Task: estimate the r²SCAN + Landauer transport result for the (40$\bar{4}$1) twinning boundary in the WC-type phase of TaN (remark: this method missed its lab check on pure metals' clean boundaries; a lower structure may exist; sensitive to the cell, as the crystal has few channels; may not be converged).
Answer: specific resistance 67.1 fΩ m², mean electron reflection probability 69.8 % and Landauer conductance per area 0.01040 ×10¹⁵ S/m²